Calculated properties

crystal  symmetry  system  theory  electron effective mass m* [m_0]
zinc phosphorus trisulfide  #12  -  r2SCAN+rVV10  0.35
Ca4SnS5  #139  -  r²SCAN  0.16
CuScSe2  P3m1  -  r²SCAN  0.77
Sr3PbS4  I4/mmm  carriers: both  HSE06 with spin-orbit coupling where it matters  0.22